DFT results

Task: estimate the PBEsol result for antiperovskite PbSr₃O (space group Pm3̄m) (remark: doubtful).
Answer: aggregate compressional wave velocity VP 3.947 km/s, vt (polycrystal) 2.417 km/s and Debye temperature from elastic constants 265.1 K